First-principles data

compound; space group; system; method; remark; result
V_O with 2 added H near the a-HfO2/a-InGaZnO4 interface; -; 5.7 Å into the amorphous HfO2 from interface 1; DFT (r2SCAN); "one site in one model; one charge is only metastable; the passivant doesn't stay bonded at the defect; includes a wider rearrangement of the stack; the same calculation in HSE06 missed its lab check"; Fermi level above the amorphous InGaZnO4 VBM at which charge states +4 and +2 have equal formation energy 2.45 eV
monoclinic HfO2(-111) after chlorination, carrying 2.3 terminal Cl/nm² and 6.9 bridging Cl/nm²; -; etch step *HfCl3 + HCl(g) → *HfCl3-Cl + H (on 1 O) (HCl splitting its H-Cl bond), 1.31 nm² cell; HSE06-D3(BJ)//r²SCAN+rVV10; "not checked against measurements; includes the strain of a crowded layer"; "E_ads before reaction (negative = bound) -0.32 eV; energy change from the separated reactants to the product 0.85 eV"
gas-phase dissociative attachment (e + Ni(PH3) → PH3 + Ni⁻); -; -; r²SCAN-D4//ωB97X-D3(BJ); "not checked against measurements; the double hybrid and the other functionals disagree"; thermodynamic threshold energy at 0 K 0.22 eV
Ru (0001), bare; -; reaction EtSH → C2H5S* + H* (EtSH = ethanethiol), 1.01 nm² cell, gas at 10 Pa; transition-state theory on rev-vdW-DF2//r²SCAN+rVV10; this method missed its lab check on sticking probabilities; log10(k/s⁻¹) from the adsorbed state at 250 °C 11.0
interstitially incorporated Ru in amorphous LaAlO3; -; mean over cells' lowest sites; r²SCAN+rVV10 on r²SCAN geometries; "not checked against measurements; a learned potential made the glass"; "ε(4+/3+) − E_v 0.85 eV; ε(3+/2+) − E_v 1.51 eV; ε(2+/+) − E_v 2.20 eV; ε(+/0) − E_v 2.76 eV; acceptor ionization energy (0/-) 3.18 eV"
oxygen vacancy in amorphous InGaZnO4; -; 168-atom sample no. 1; HISS; "a learned potential made the glass; not checked against measurements; the highest saddle's energy is only estimated"; long-range migration barrier from the lowest-energy site, charge state +2 1.70 eV
tetragonal GeO2; -; F–vacancy complex (FO–VO), charge +1, atom: Ge with 4 O at 1.85 to 1.93 Å and 1 F at 2.09 Å, 1.7 Å from the defect; r²SCAN ΔSCF; such values missed their lab check; "ΔE_B(Ge 2p) relative to the perfect crystal -0.12 eV; initial-state term of ΔE_B(Ge 2p) (defective minus perfect crystal) 0.49 eV; core-hole screening component of the germanium 2p XPS chemical shift vs. the defect-free crystal -0.61 eV"
MoP; P-6m2, No. 187; free-standing (0001) nanofilm (thickness 3.98 nm), 25 atomic layers, both faces Mo-terminated, 300 K, current along [1-100]; PBEsol on rescaled r²SCAN geometries; not checked against measurements; "width-normalized ballistic conductance at ΔE_F = -0.2 eV 30.8 G₀/nm; width-normalized ballistic conductance at ΔE_F = -0.1 eV 31.7 G₀/nm; width-normalized ballistic conductance at ΔE_F = +0.1 eV 29.7 G₀/nm; width-normalized ballistic conductance at ΔE_F = +0.2 eV 28.7 G₀/nm"
methylated amorphous SiO2 as a model for SiOCH, with 2.8 Si–CH3 nm⁻² and 1.4 OH nm⁻²; -; "reaction Ru(tmm)(CO)3 → Ru(tmm)(CO)2* + CO (Ru(tmm)(CO)3 = tricarbonyl(trimethylenemethane)ruthenium) at a full inhibitor layer of (dimethylamino)dimethyl(octyl)silane (bound by SiMe2(nOct)(NMe2) + H* → SiC10H23* + C2H7N; 0.7 per nm²), 1.45 nm² cell, gas at 10 Pa"; transition-state theory on r²SCAN+rVV10; "not checked against measurements; one patch of a glass that a learned potential made; the slab may have a lower form; with estimated vibrations"; "activation energy of the reaction from the adsorbed state, from the local Arrhenius slope at 250 °C 1.94 eV; lg(A/s⁻¹) for the forward reaction of the adsorbed reactant, T = 250 °C 13.1; log10(k/s⁻¹) from the adsorbed state at 250 °C -5.6; log10 k_r (reverse reaction, k_r in s⁻¹) at 250 °C 9.5; E_a,des of the gaseous product at 250 °C (Arrhenius) 0.19 eV; log10 of the pre-exponential factor for product desorption in s⁻¹ at 250 °C 14.0"
β-Si3N4(0001) with NH2 and NH coverages of 6.0 and 6.0 nm⁻²; -; band of the symmetric N-H stretch of hydrogen-bonded NH2 bonded to Hf and Si (one mode per cell) at the reacting site before the step N-HfCl3* + NH3 → N-HfCl2(NH2)* + HCl (earlier: HfCl4 binds at N-H and loses Cl as HCl), 1.5 nm² cell; DFT (PBEsol); not checked against measurements; infrared intensity I_⊥ (per cell, field perpendicular to the surface plane) 0.1 km/mol
W (110), bare; -; reaction butanal → C4H7O* + H* (by C-H scission), 1.13 nm² cell; optB88-vdW//r²SCAN+rVV10; not checked against measurements; ΔE_rxn (separated reactants → adsorbed products, surface annealed) -2.55 eV
amorphous InGaZnO_x (In/Ga/Zn molar ratio 1/2/1); -; "O atom (bonded to 3 In and 1 Ga; 3.07 Å from the defect) at interstitial H (charge -1; as H on metal; nearest metals In at 1.8 Å, Ga at 2.2 Å, Ga at 2.7 Å, Zn at 3.1 Å and In at 3.1 Å)"; DFT (r2SCAN); "such values missed their lab check; a learned potential made the glass; usually not the lowest form at this charge"; "C_Q (e²qQ/h) of ¹⁷O -1.46 MHz; quadrupolar asymmetry 0.66"
the reaction MoN(CO)2* → Mo(CO)2* + N* on Mo(110); -; -; optB88-vdW//rev-vdW-DF2; this method puts whole depositions too far uphill; energy change of the surface reaction, each species adsorbed on its own 0.18 eV
Cl-substituted monolayer MoS2 with 5.7 S atoms per nm² replaced; -; 1.40 nm² cell; r²SCAN+rVV10; "a rebuilt layer, which a real surface needn't reach; from a provisional projection"; "pre-modification mean ICOHP of the back bonds to S that survive, at surface Mo that becomes bonded to 1 added Cl -3.46 eV; avg. ICOHP (Mo–S back bonds, intact), after modification, surface Mo bound to 1 added Cl -3.42 eV"
dipolar dissociation (DD) channel e⁻ + Y(SH)3 → [SH]⁻ + [Y(SH)2]⁺ + e⁻ (gas phase); -; -; r²SCAN-D4//ωB97X-D3(BJ); not checked against measurements; thermodynamic threshold energy at 0 K 7.97 eV
NbNiB2; Pnma; r2SCAN structure, axes b < a < c; HSE06 + Boltzmann transport with a constant mean free path; not checked against measurements; "transverse orbital magnetoresistance ratio averaged over three axes for field times mean free path of 100 T nm 2.2 %; transverse orbital magnetoresistance ratio averaged over three axes for field times mean free path of 1000 T nm 41 %; longitudinal orbital MR (three-axis average, field × mean free path = 100 T nm) 0.85 %; longitudinal orbital MR (three-axis average, field × mean free path = 1000 T nm) 16 %"
non-crystalline SiCN hydrogenated to 39 at.% H (cell formula Si36N22C28H54); -; one He atom; rev-vdW-DF2 on r²SCAN+rVV10 geometries; "not checked against measurements; the glass is a bond-switching model"; "overall permeation barrier along the optimal minimum-energy path (MEP) through the glass, referenced to the isolated gas species (5-cell median) 0.13 eV; median diffusion barrier over 5 cells (highest point on the lowest-barrier path through the glass, relative to the lowest-energy site) 0.17 eV"
amorphous InGaZnO_x (In/Ga/Zn molar ratio 2/1/1); -; "In atom (neighbours O at 2.04, 2.11, 2.13, 2.16, 2.17 and 2.54 Å; nearest metal Zn at 3.16 Å; 3.64 Å from the defect) at an O vacancy (charge +2; the missing O was bonded to 1 In and 2 Ga; nearest metals Ga at 2.3 Å, In at 2.5 Å, Ga at 2.6 Å, In at 3.1 Å and In at 3.6 Å)"; HSE06 on r²SCAN geometries; "such values missed their lab check, which had only other elements; a learned potential made the glass"; "¹¹⁵In C_Q 261 MHz; quadrupolar asymmetry 0.63"
clean GaP(110); -; reaction Zn (adatom) + Ga (top layer) → Zn (top layer) + Ga (adatom) (an adatom's exchange into the top layer), 1.25 nm² cell; ωB97M-V//r²SCAN+rVV10; not checked against measurements; "reaction energy (ΔE_rxn) 0.11 eV; reaction energy for forming the product at the most favourable site found -0.23 eV"
AlB2-type TaB2; P6/mmm, No. 191; -; DFT (r2SCAN); not checked against measurements; "open-sheet share of the Fermi surface area 71 %; closed electron pocket share of the Fermi surface area 29 %"
N dangling bond (backed by three Ga) near the interface of Al2O3 on GaN(0001); -; 1.1 Å into the GaN from interface 2, the N face, (000-1), of GaN against Al2O3, total charge 0, reaction: among the atoms of N• + H2, a step that breaks N-H and forms N-H; DFT (r2SCAN); "one path at one site in one model; not checked against measurements"; reaction energy, ΔE 0.00 eV
the gas-phase ion-pair formation e⁻ + CoCl(CO)2 → Co(CO)2⁺ + Cl⁻ + e⁻; -; -; B2GP-PLYP-D3(BJ)//ωB97X-D3(BJ); not checked against measurements; thermodynamic threshold energy at 0 K 7.20 eV
gas-phase dissociation Sb(OEt)3⁺ (rearranged) → Sb(OEt)2 + OEt⁺ (rearranged); -; -; ωB97M-V//ωB97X-D3(BJ); not checked against measurements; 0 K dissociation energy 1.08 eV
ThCr2Si2-type YIr2Si2; -; -; DFT (r2SCAN); not checked against measurements; "electron-phonon mass enhancement parameter λ 0.347; λ_tr (∥ a) 0.373; transport electron-phonon coupling constant λ_tr along c 0.339; ω_log 20.7 meV"